DFT results

When cubic SrPbTi2O6 (Fm-3m) (+0.75% uniaxial strain parallel to [111]) is calculated with PET-OMAD-S (machine-learned potential), the cell volume per atom is 12 Å3/atom.